Calculated properties

The (10-10) surface of TaVC2 (space group R-3m) (3.5 Å film) was studied in PBEsol, where its electronic density of states near the Fermi level (within about 0.2 eV) equals 0.586 states/eV per atom.
Within revTPSS, Hf3Si3N8 (space group Imm2) is found to have a theoretical band-gap energy of 1.35 eV.